First-principles data

A Si interstitial in beta-silicon nitride (M_tot = 1 μ_B at q = +1, M_tot = 0 μ_B at q = 0) was studied in hybrid DFT (HSE06) (remark: the spin is unsure; such barriers missed their lab check, and real ones can be far lower), where its classical barrier to electron trapping by the defect in charge state +1, from configuration-coordinate curves equals 1.89 eV, its Marcus electron-capture barrier, q = +1 equals 0.38 eV and its hole capture barrier from Marcus theory (initial charge state 0) equals 1.77 eV.